DFT results

Nb2TaCN2 (001) surface [#71], 18.7 Å film | GGA-PBEsol | surface energy per unit area 1.99 J m⁻²
ordered In0.5Ga0.5P [#6], V_In⁰ defect (site 2 of 3), 24-atom cell | TPSS (remark: doubtful) | net μ_spin per cell 0.259 μB | largest on-site spin moment 0.097 μB
rutile VO2 [P42/mnm], N substituting for O, 1 in 16 | DFT-LDA | a-axis length 4.530 angstrom | lattice constant c 2.738 angstrom | ⟨dNN⟩ (dopant site, 3-fold coordination) 1.839 angstrom | volume change per atom 0.371 %
alpha-sodium metaaluminate (11-20) surface, 7.2 Å film | r2SCAN meta-GGA | surface energy per unit area 1.68 J m⁻²
Ni2Pt3Co (110) surface [#123], 3.8 Å film | DFT-LDA | mean density of states in a window of roughly ±0.2 eV centred on EF 1.605 states/eV per atom | spin polarisation in the vicinity of the Fermi level -59.92 % | largest on-site spin moment 1.984 μB
ordered CuIn0.5Al0.5O2 [#58], V_Cu⁰ defect, 32-atom cell, from the pure elements | r2SCAN meta-GGA (remark: doubtful: it includes the strain energy of another functional's geometry) | formation energy 1.45 eV
Ti [P6/mmm] | GGA-PBEsol | mean density of states in a window of roughly ±0.2 eV centred on EF 0.989 states/eV per atom | average vF 2.176 10⁵ m/s
ordered ZrSi0.5Ge0.5 [#31] | GGA-PBEsol | lowest optical phonon frequency at Γ (imaginary shown as negative) 124.5 cm⁻¹
SnGe2Si3C6 [#189] | rVV10 (remark: doubtful: the cell and its end members may not have kept one structure) | ΔE_mix vs. P-6m2 GeSiC2 and P-6m2 SnSiC2 -27.76 meV atom⁻¹
molybdenum(IV) selenide, nanosheet | GGA-PBE | in-plane ⟨Y2D⟩ 103.7 N/m
SnGeSi4 [#2] | GGA-PBE | direction-averaged hole mass mh (harmonic mean) 0.165 m_0
AgCuBr2 [#115], V_Ag⁰ defect, 32-atom cell | GGA-PBEsol | computed largest Eg near the Fermi energy 0.664 eV | computed HOMO-LUMO gap 0.000 eV